First-principles data

formula  space group  method  remark  density [g/cm3]  average distance from each atom to its closest neighbor [Å]  angle between the a and c axes of the conventional cell [degrees]
VTaO5  #6  DFT (LDA)  doubtful  6.212  1.814  100.4